Relaxed structures from a DFT study of Si on As's site at the As core of the Lomer edge dislocation in GaAs (F-43m)

They can include metastable forms and reference structures, such as a clean host or a free molecule. Learned potentials proposed many of the starting structures, and made any amorphous part.

The defect in the dipole's cell (As279Ga280Si, charge +1), relaxed in r2SCAN:
560
Lattice="19.9079 -20.1493 -2.0116 19.9108 20.1493 1.9971 0 0 16.0337" pbc="T T T"
Ga 19.946 -18.005 -0.012
As 22.043 -16.568 -0.015
As 18.07 -16.51 -0.013
Ga 20.453 -12.253 -0.014
Ga 24.444 -12.289 -0.014
Ga 16.556 -12.141 -0.012
Ga 12.636 -11.975 -0.007
As 26.519 -10.89 -0.013
As 18.542 -10.753 -0.013
As 22.465 -10.816 -0.014
As 10.617 -10.668 -0.005
As 14.644 -10.673 -0.011
Ga 8.62 -6.672 0
Ga 12.605 -6.672 -0.009
Ga 16.516 -6.562 -0.012
Ga 20.39 -6.478 -0.012
Ga 24.4 -6.467 -0.012
Ga 28.492 -6.377 -0.012
Ga 32.578 -6.377 -0.016
As 10.614 -5.365 -0.004
As 6.713 -5.225 -0.001
As 14.515 -5.225 -0.008
As 18.373 -5.037 -0.009
As 22.334 -5.027 -0.009
As 26.373 -4.974 -0.008
As 34.692 -4.988 -0.006
As 30.529 -4.858 0.007
Ga 9.393 -1.244 -0.005
Ga 11.828 -1.246 -0.003
Ga 5.542 -0.825 -0.003
Ga 15.682 -0.826 -0.006
Ga 1.525 -0.742 -0.001
Ga 19.701 -0.743 -0.006
Ga 23.742 -0.698 -0.006
Ga 33.203 -0.662 0.049
Ga 37.298 -0.699 -0.003
Ga 27.837 -0.628 0.003
As 19.542 -19.404 1.991
Ga 18.296 -15.098 1.99
Ga 22.264 -15.146 1.989
As 20.333 -13.674 1.989
As 24.353 -13.744 1.989
As 16.479 -13.516 1.992
Ga 18.549 -9.361 1.991
Ga 22.474 -9.37 1.99
Ga 26.516 -9.396 1.991
Ga 10.615 -9.327 1.999
Ga 14.64 -9.328 1.992
As 8.603 -8.013 2.003
As 12.629 -8.013 1.996
As 16.592 -7.931 1.993
As 20.487 -7.901 1.992
As 24.478 -7.93 1.992
As 28.52 -7.878 1.993
Ga 10.609 -4.035 2
Ga 6.831 -3.864 2.005
Ga 14.393 -3.864 1.995
Ga 18.174 -3.627 1.995
Ga 22.148 -3.595 1.994
Ga 26.249 -3.508 1.994
Ga 34.744 -3.497 1.99
Ga 30.665 -3.304 1.989
As 8.784 -2.52 1.996
As 12.44 -2.521 2.004
As 5.107 -2.216 2
As 16.121 -2.216 1.999
As 20.06 -2.147 1.997
As 24.07 -2.116 1.996
As 36.967 -2.128 1.989
As 28.25 -2.034 1.994
Si 32.832 -2.024 1.99
Ga 8.186 1.903 1.997
Ga 13.039 1.902 2.003
Ga 4.054 2.094 1.998
Ga 17.175 2.092 2.001
Ga 21.194 2.144 2
Ga 25.135 2.203 1.998
Ga 35.922 2.195 1.989
Ga 28.798 2.685 1.992
Ga 32.26 2.671 1.99
As 10.616 3.096 2
As 6.243 3.458 1.995
As 14.988 3.454 2.005
As 19.097 3.577 2.003
As 23.073 3.637 2.001
As 26.773 3.937 1.996
As 34.282 3.932 1.989
As 30.533 4.282 1.993
Ga 8.607 7.714 1.999
Ga 12.63 7.713 2.001
Ga 16.699 7.857 2.003
Ga 20.691 7.893 2.003
Ga 24.587 8.01 2
Ga 28.508 8.176 1.996
As 10.618 9.236 2.001
As 14.625 9.257 2.002
As 18.68 9.327 2.002
As 22.601 9.395 2.001
As 26.5 9.477 1.999
Ga 24.623 13.587 2
Ga 16.746 13.673 1.996
Ga 20.75 13.672 2
As 18.807 15.12 2
As 22.767 15.111 1.998
Ga 33.199 -0.669 3.938
Ga 19.945 -18.006 3.993
As 22.042 -16.569 3.992
As 18.07 -16.508 3.996
Ga 20.453 -12.253 3.994
Ga 24.444 -12.289 3.994
Ga 16.555 -12.141 3.995
Ga 12.636 -11.974 4
As 26.519 -10.89 3.995
As 18.542 -10.753 3.995
As 22.465 -10.816 3.994
As 10.617 -10.668 4.004
As 14.644 -10.673 3.997
Ga 8.62 -6.672 4.008
Ga 12.605 -6.672 3.999
Ga 16.516 -6.562 3.996
Ga 20.39 -6.478 3.996
Ga 24.401 -6.467 3.996
Ga 28.494 -6.374 3.997
Ga 32.578 -6.376 4.002
As 10.614 -5.365 4.004
As 6.713 -5.225 4.007
As 14.515 -5.224 4.001
As 18.373 -5.037 3.999
As 22.334 -5.027 3.998
As 26.373 -4.974 3.994
As 34.692 -4.987 3.987
As 30.53 -4.855 3.974
Ga 9.393 -1.244 4.003
Ga 11.828 -1.246 4.005
Ga 5.543 -0.825 4.005
Ga 15.682 -0.826 4.003
Ga 1.526 -0.742 4.004
Ga 19.701 -0.743 4.001
Ga 23.742 -0.698 3.999
Ga 37.298 -0.699 3.98
Ga 27.839 -0.628 3.985
As 7.742 0.519 3.999
As 13.485 0.517 4.009
As 3.668 0.692 4.002
As 17.56 0.69 4.006
As 21.594 0.746 4.004
As 25.633 0.82 4.001
As 35.407 0.82 3.993
As 31.776 1.342 4.005
As 29.289 1.351 3.997
Ga 10.617 4.628 4.004
Ga 6.41 4.904 4
Ga 14.822 4.902 4.007
Ga 18.877 5.001 4.007
Ga 22.849 5.05 4.005
Ga 26.68 5.307 4
Ga 34.375 5.303 3.99
Ga 30.528 5.58 3.996
As 8.585 6.205 4.003
As 12.649 6.204 4.005
As 16.789 6.4 4.008
As 20.811 6.47 4.007
As 24.665 6.634 4.004
As 28.518 6.843 3.999
As 32.539 6.842 3.994
Ga 10.623 10.747 4.004
Ga 14.632 10.752 4.005
Ga 18.671 10.775 4.006
Ga 22.593 10.788 4.006
Ga 26.501 10.822 4.004
As 16.669 12.213 4.005
As 20.655 12.246 4.004
As 24.55 12.218 4.004
As 12.63 12.271 4.005
Ga 22.964 16.524 4.002
Ga 18.988 16.56 4.002
As 21.081 18.002 3.999
As 19.542 -19.403 5.999
Ga 18.295 -15.097 5.999
Ga 22.263 -15.147 5.997
As 20.333 -13.674 5.998
As 24.352 -13.745 5.997
As 16.479 -13.514 6.001
Ga 18.549 -9.361 5.999
Ga 22.473 -9.37 5.998
Ga 26.514 -9.398 6
Ga 10.615 -9.326 6.007
Ga 14.64 -9.328 6.001
As 8.602 -8.013 6.012
As 12.629 -8.013 6.004
As 16.592 -7.93 6.001
As 20.487 -7.901 6
As 24.477 -7.931 5.999
As 28.517 -7.881 5.998
Ga 10.609 -4.035 6.008
Ga 6.83 -3.864 6.013
Ga 14.393 -3.864 6.003
Ga 18.175 -3.627 6.003
Ga 22.148 -3.597 6.002
Ga 26.243 -3.519 5.998
Ga 34.808 -3.529 5.989
Ga 30.555 -3.38 5.99
As 8.783 -2.52 6.004
As 12.44 -2.522 6.013
As 5.105 -2.216 6.008
As 16.121 -2.216 6.007
As 20.061 -2.147 6.005
As 24.072 -2.116 6.003
As 36.974 -2.117 5.991
As 28.241 -2.025 5.997
As 32.822 -2.016 6.001
Ga 8.186 1.903 6.005
Ga 13.039 1.902 6.011
Ga 4.053 2.094 6.006
Ga 17.175 2.092 6.009
Ga 21.194 2.143 6.007
Ga 25.135 2.203 6.004
Ga 35.923 2.2 5.982
Ga 28.795 2.684 5.999
Ga 32.258 2.687 5.993
As 10.616 3.096 6.008
As 6.242 3.458 6.003
As 14.988 3.454 6.013
As 19.097 3.577 6.012
As 23.073 3.636 6.009
As 26.771 3.938 6.005
As 34.285 3.937 5.998
As 30.525 4.287 6.004
Ga 8.607 7.714 6.007
Ga 12.63 7.713 6.01
Ga 16.699 7.857 6.011
Ga 20.691 7.893 6.011
Ga 24.587 8.01 6.008
Ga 28.508 8.176 6.003
As 10.618 9.236 6.008
As 14.625 9.257 6.009
As 18.68 9.327 6.011
As 22.601 9.395 6.01
As 26.5 9.477 6.007
Ga 24.623 13.587 6.008
Ga 16.746 13.673 6.013
Ga 20.751 13.672 6.008
As 18.807 15.12 6.004
As 22.767 15.111 6.005
Ga 19.944 -18.007 8.005
As 22.041 -16.57 8.001
As 18.068 -16.511 8.003
Ga 20.453 -12.253 8.002
Ga 24.443 -12.291 8.002
Ga 16.556 -12.139 8.004
Ga 12.636 -11.973 8.009
As 26.518 -10.892 8.003
As 18.542 -10.752 8.004
As 22.464 -10.816 8.002
As 10.616 -10.666 8.012
As 14.644 -10.671 8.005
Ga 8.62 -6.672 8.017
Ga 12.605 -6.672 8.008
Ga 16.515 -6.562 8.005
Ga 20.389 -6.479 8.005
Ga 24.397 -6.47 8.004
Ga 28.48 -6.386 8.004
Ga 32.58 -6.389 8.005
As 10.614 -5.365 8.013
As 6.712 -5.225 8.015
As 14.515 -5.224 8.009
As 18.373 -5.037 8.007
As 22.334 -5.027 8.006
As 26.37 -4.976 8.004
As 34.685 -4.98 8.002
As 30.528 -4.864 8.003
Ga 9.393 -1.244 8.011
Ga 11.828 -1.246 8.014
Ga 5.541 -0.826 8.013
Ga 15.682 -0.826 8.011
Ga 1.525 -0.744 8.012
Ga 19.702 -0.744 8.01
Ga 23.742 -0.699 8.008
Ga 37.306 -0.703 7.995
Ga 27.836 -0.628 8.001
Ga 33.221 -0.632 8.002
As 7.741 0.519 8.008
As 13.486 0.517 8.017
As 3.667 0.691 8.01
As 17.561 0.69 8.014
As 21.595 0.745 8.012
As 25.634 0.819 8.009
As 35.419 0.822 7.996
As 29.286 1.349 8.005
As 31.773 1.349 8.002
Ga 10.616 4.627 8.012
Ga 6.409 4.903 8.009
Ga 14.822 4.901 8.016
Ga 18.878 5.001 8.015
Ga 22.849 5.05 8.013
Ga 26.68 5.308 8.009
Ga 34.376 5.307 8
Ga 30.527 5.583 8.006
As 8.585 6.205 8.011
As 12.648 6.203 8.013
As 16.789 6.4 8.016
As 20.811 6.47 8.016
As 24.664 6.634 8.013
As 28.516 6.845 8.009
As 32.538 6.844 8.003
Ga 10.62 10.742 8.014
Ga 14.634 10.748 8.015
Ga 18.673 10.772 8.017
Ga 22.593 10.788 8.014
Ga 26.501 10.822 8.012
As 16.671 12.208 8.015
As 20.655 12.246 8.012
As 24.549 12.218 8.012
As 12.629 12.263 8.012
Ga 22.962 16.523 8.009
Ga 18.989 16.553 8.007
As 21.077 18.002 8.006
As 19.542 -19.403 10.01
Ga 18.295 -15.098 10.008
Ga 22.263 -15.147 10.006
As 20.332 -13.675 10.005
As 24.351 -13.746 10.005
As 16.479 -13.513 10.008
Ga 18.548 -9.361 10.008
Ga 22.472 -9.371 10.007
Ga 26.512 -9.401 10.008
Ga 10.615 -9.326 10.017
Ga 14.64 -9.328 10.01
As 8.602 -8.013 10.021
As 12.629 -8.013 10.013
As 16.592 -7.93 10.01
As 20.487 -7.901 10.009
As 24.477 -7.931 10.009
As 28.517 -7.883 10.009
Ga 10.609 -4.035 10.017
Ga 6.83 -3.864 10.021
Ga 14.392 -3.864 10.012
Ga 18.175 -3.627 10.012
Ga 22.148 -3.597 10.011
Ga 26.238 -3.523 10.01
Ga 34.818 -3.529 10.008
Ga 30.536 -3.375 10.009
As 8.783 -2.52 10.013
As 12.44 -2.522 10.021
As 5.104 -2.216 10.017
As 16.121 -2.216 10.016
As 20.061 -2.147 10.014
As 24.071 -2.116 10.013
As 36.978 -2.116 10.005
As 28.235 -2.024 10.011
As 32.822 -2.026 10.008
Ga 8.185 1.902 10.013
Ga 13.039 1.901 10.019
Ga 4.052 2.093 10.015
Ga 17.176 2.092 10.018
Ga 21.195 2.143 10.016
Ga 25.137 2.201 10.015
Ga 35.918 2.2 10.004
Ga 28.796 2.682 10.01
Ga 32.26 2.682 10.007
As 10.615 3.096 10.016
As 6.241 3.457 10.012
As 14.988 3.453 10.021
As 19.098 3.577 10.02
As 23.074 3.635 10.018
As 26.773 3.937 10.013
As 34.283 3.937 10.005
As 30.528 4.283 10.009
Ga 8.605 7.711 10.016
Ga 12.63 7.71 10.018
Ga 16.7 7.855 10.02
Ga 20.693 7.892 10.02
Ga 24.587 8.01 10.017
Ga 28.506 8.179 10.012
As 10.617 9.233 10.016
As 14.626 9.254 10.018
As 18.681 9.325 10.02
As 22.601 9.394 10.018
As 26.498 9.479 10.016
Ga 24.623 13.587 10.017
Ga 16.749 13.674 10.016
Ga 20.752 13.67 10.016
As 18.807 15.121 10.013
As 22.766 15.111 10.014
Ga 19.945 -18.006 12.016
As 22.042 -16.569 12.01
As 18.071 -16.508 12.011
Ga 20.452 -12.253 12.011
Ga 24.443 -12.29 12.01
Ga 16.555 -12.141 12.014
Ga 12.636 -11.975 12.018
As 26.518 -10.891 12.012
As 18.541 -10.753 12.012
As 22.464 -10.817 12.011
As 10.617 -10.668 12.02
As 14.644 -10.673 12.014
Ga 8.62 -6.672 12.025
Ga 12.605 -6.672 12.016
Ga 16.516 -6.562 12.014
Ga 20.389 -6.479 12.014
Ga 24.397 -6.471 12.014
Ga 28.48 -6.386 12.014
Ga 32.58 -6.389 12.013
As 10.614 -5.365 12.021
As 6.712 -5.225 12.024
As 14.515 -5.224 12.018
As 18.373 -5.037 12.016
As 22.334 -5.027 12.015
As 26.37 -4.976 12.016
As 34.685 -4.98 12.015
As 30.528 -4.864 12.015
Ga 9.393 -1.244 12.02
Ga 11.828 -1.246 12.022
Ga 5.541 -0.826 12.022
Ga 15.682 -0.826 12.019
Ga 1.525 -0.744 12.024
Ga 19.702 -0.744 12.019
Ga 23.742 -0.699 12.019
Ga 37.306 -0.703 12.015
Ga 27.836 -0.628 12.021
Ga 33.22 -0.633 12.016
As 7.741 0.519 12.016
As 13.485 0.517 12.025
As 3.667 0.691 12.019
As 17.561 0.689 12.023
As 21.595 0.745 12.021
As 25.634 0.819 12.02
As 35.419 0.822 12.012
As 29.287 1.349 12.015
As 31.774 1.349 12.013
Ga 10.616 4.626 12.021
Ga 6.408 4.903 12.017
Ga 14.822 4.9 12.024
Ga 18.878 5 12.024
Ga 22.85 5.049 12.022
Ga 26.68 5.307 12.018
Ga 34.376 5.307 12.009
Ga 30.526 5.584 12.011
As 8.584 6.203 12.019
As 12.648 6.202 12.022
As 16.79 6.398 12.025
As 20.812 6.468 12.024
As 24.665 6.634 12.021
As 28.516 6.845 12.015
As 32.538 6.844 12.01
Ga 10.619 10.739 12.021
Ga 14.635 10.746 12.022
Ga 18.672 10.774 12.023
Ga 22.593 10.788 12.023
Ga 26.5 10.822 12.021
As 16.669 12.213 12.021
As 20.655 12.246 12.021
As 24.549 12.219 12.021
As 12.629 12.263 12.021
Ga 22.962 16.522 12.019
Ga 18.992 16.551 12.018
As 21.077 18.002 12.015
As 19.541 -19.403 14.019
Ga 18.296 -15.098 14.017
Ga 22.264 -15.146 14.015
As 20.333 -13.674 14.014
As 24.352 -13.745 14.014
As 16.479 -13.515 14.018
Ga 18.548 -9.361 14.016
Ga 22.473 -9.37 14.016
Ga 26.513 -9.399 14.016
Ga 10.615 -9.327 14.025
Ga 14.64 -9.329 14.018
As 8.603 -8.013 14.029
As 12.629 -8.013 14.021
As 16.592 -7.931 14.018
As 20.486 -7.901 14.018
As 24.477 -7.931 14.018
As 28.517 -7.882 14.019
Ga 10.609 -4.035 14.025
Ga 6.83 -3.864 14.03
Ga 14.393 -3.864 14.02
Ga 18.175 -3.627 14.02
Ga 22.148 -3.597 14.02
Ga 26.242 -3.519 14.022
Ga 34.805 -3.528 14.026
Ga 30.556 -3.378 14.028
As 8.783 -2.52 14.021
As 12.44 -2.522 14.029
As 5.104 -2.216 14.026
As 16.121 -2.216 14.024
As 20.061 -2.147 14.023
As 24.072 -2.116 14.022
As 36.973 -2.117 14.02
As 28.241 -2.025 14.025
As 32.821 -2.012 14.021
Ga 8.185 1.902 14.022
Ga 13.039 1.901 14.028
Ga 4.053 2.093 14.024
Ga 17.175 2.092 14.026
Ga 21.194 2.143 14.025
Ga 25.136 2.202 14.025
Ga 35.922 2.202 14.023
Ga 28.796 2.683 14.022
Ga 32.259 2.69 14.019
As 10.616 3.096 14.025
As 6.242 3.458 14.021
As 14.988 3.453 14.03
As 19.097 3.577 14.029
As 23.073 3.636 14.026
As 26.772 3.937 14.021
As 34.285 3.939 14.012
As 30.525 4.288 14.014
Ga 8.605 7.712 14.023
Ga 12.63 7.71 14.026
Ga 16.7 7.855 14.028
Ga 20.692 7.892 14.027
Ga 24.588 8.009 14.025
Ga 28.508 8.175 14.021
As 10.617 9.233 14.025
As 14.626 9.254 14.026
As 18.681 9.325 14.026
As 22.601 9.394 14.026
As 26.5 9.476 14.025
Ga 24.623 13.587 14.026
Ga 16.749 13.674 14.026
Ga 20.751 13.67 14.026
As 18.807 15.121 14.024
As 22.766 15.111 14.023
As 7.742 0.519 16.025
As 13.485 0.517 16.034
As 3.668 0.692 16.027
As 17.56 0.69 16.031
As 21.594 0.746 16.029
As 25.633 0.819 16.028
As 35.41 0.824 16.015
As 29.292 1.348 16.022
As 31.777 1.346 16.008
Ga 10.617 4.627 16.029
Ga 6.409 4.904 16.026
Ga 14.822 4.901 16.033
Ga 18.877 5.001 16.032
Ga 22.849 5.05 16.03
Ga 26.68 5.307 16.026
Ga 34.376 5.304 16.021
Ga 30.529 5.579 16.023
As 8.585 6.205 16.028
As 12.649 6.203 16.031
As 16.789 6.4 16.033
As 20.811 6.47 16.032
As 24.665 6.634 16.029
As 28.518 6.843 16.025
As 32.539 6.843 16.019
Ga 10.62 10.741 16.028
Ga 14.634 10.748 16.029
Ga 18.673 10.772 16.029
Ga 22.593 10.788 16.031
Ga 26.501 10.821 16.029
As 16.671 12.208 16.027
As 20.655 12.246 16.03
As 24.55 12.218 16.029
As 12.629 12.264 16.03
Ga 22.961 16.523 16.028
Ga 18.989 16.553 16.03
As 21.077 18.002 16.025
